Computed values

Compound	Space group	System	Method	Remark	Result
Rb2Se3(110) slab	Cmc21, orthorhombic	18.7-Å-thick slab	PBE+D3	-	conduction band minimum below the vacuum level 2.77 eV
HgPt3(111) slab	Pm-3m, cubic	9.2-Å-thick slab	r²SCAN	-	work function Φ 5.16 eV
Zr2HfCN2(001) slab	Immm, orthorhombic	19.6-Å-thick slab	r²SCAN+rVV10	-	work function Φ 2.42 eV
Ag2Pt3	C2/m, monoclinic	-	EAM (force field)	-	wavenumber of the lowest-lying optical phonon at the Brillouin zone centre (negative if imaginary) 98.71 1/cm
PtPd(100) slab	P4/nmm, tetragonal	8.2-Å-thick slab	PBE	doubtful: it includes the strain energy of another functional's geometry	E_surf 1.78 J/m²
Sn2SiGe3	P3m1, trigonal	neutral antisite germanium on the silicon sublattice (Ge_Si), 24-atom supercell, referenced to the pure elements	PBEsol	-	E_f -0.17 eV
PbSn3Ba4S8	P1, triclinic	-	HSEsol	-	calculated E_gap 2.28 eV
Ga4PAs2Sb	P3m1	Se substituting for P, 1 in 4	SevenNet-0+D3(BJ) (machine-learned potential)	-	substitutional energy -0.42 eV